Computed values

crystal & symmetry & functional & centroid of the Pr-projected phonon DOS [cm-1] & centroid of the H-projected phonon DOS [cm-1] & centroid of the S-projected phonon DOS [cm-1] & centroid of the O-projected phonon DOS [cm-1] \\
\hline
Pr(SO4)(OH) & P21/c & DFT-r2SCAN & 137 & 1672 & 693 & 487 \\